DFT results

formula, case, functional, closest Al-Rh approach [Å], Bader charge on the aluminum solute [e], "grain boundary expansion relative to the clean boundary, measured along the boundary normal [Å]"
Al at the Σ3 (112) symmetric tilt boundary with a [1-10] tilt axis in fcc rhodium, "substituting for Rh, 2.83 solute atoms per nm²", r²SCAN, 2.57, 2.12, -0.02